Computed values

NbW<sub>2</sub>VS<sub>8</sub> (space group Pmm2, #25) by PBE+D3(BJ) → V/N 17.5 Å³ per atom
Zr<sub>2</sub>VN<sub>3</sub> (space group I4/mmm, #139), on the lattice of HfZr2N3 by DFT (PBE) → ⟨ρλ⟩ (orientational average) 11.98 10⁻¹⁶ Ω m², in-plane ρλ product 9.113 10⁻¹⁶ Ω m², product of resistivity and electron mean free path along the c direction 32.31 10⁻¹⁶ Ω m²
Mo<sub>2</sub>NbTiN<sub>4</sub> (space group Cm, #8) by MACE-MPA-0 (machine-learned potential) → V/N 10.5 Å³ per atom
KNaNiF4 (space group Fmm2), -1% biaxial strain in the (001) plane by r2SCAN meta-GGA → electron effective mass 4.95 m0
AgLi<sub>2</sub>Cl<sub>3</sub> (space group Immm, #71) by PW91 (remark: doubtful: it includes the strain energy of another functional's geometry) → formation energy -1.39 eV atom⁻¹
SnSi<sub>6</sub>C<sub>7</sub> (space group R3m, #160), -1% biaxial strain in the (0001) plane by r2SCAN meta-GGA → harmonic average of the effective mass of holes over crystal directions 0.601 m0, energy difference ΔE with respect to the unstrained lattice 3.997 meV/atom, direction-averaged in-plane stress σ<sub>ip</sub> (positive for tension) -5.750 GPa
rock-salt KCl, at 4 GPa by DFT (PBE) → calculated electronic band gap 5.74 eV [measured: KCl (rock-salt, Fm-3m) at ambient pressure: band gap 8.5 eV (approximate)]
In<sub>3</sub>SbS<sub>2</sub>Se<sub>4</sub> (space group Cm, #8) by PET-MAD-S 1.6+D3(BJ) (machine-learned potential) → wavenumber of the lowest-lying optical phonon at the Brillouin zone centre (negative if imaginary) 16.47 cm-1
CuAg<sub>2</sub>Co<sub>9</sub> (space group Pm, #6), +3% shear strain between [100] and [010] by DFT (PBEsol) → net magnetization 1.20 μB per atom
Pd<sub>5</sub>CoBr<sub>2</sub>, freestanding sheet by DFT (PBEsol) → net magnetization 0.53 μB per atom
W7Co (space group Cmmm) by DFT-LDA → net magnetization 0.17 μB per atom
NbVK<sub>2</sub>O<sub>6</sub> (space group Fm-3m, #225) by DFT (PBEsol) (remark: without LO-TO splitting) → top zone-centre optical mode 846 cm-1
ZrSn2S3Se3 (space group P3m1) by HSE06 hybrid DFT → calculated electronic band gap 1.18 eV
FeScCsF<sub>6</sub> (space group Imma, #74) by PBE+U → cell length a 7.512 Å, b-axis lattice constant 7.812 Å, c-axis length 10.99 Å
ordered Ta<sub>0.5</sub>Nb<sub>0.5</sub>N (space group Pmm2, #25), at 1.5 GPa by DFT (PBE) → V/N 10.8 Å³ per atom
WS3 (space group Imma), -1% biaxial strain in the (010) plane by optB88-vdW → calculated electronic band gap 0.00 eV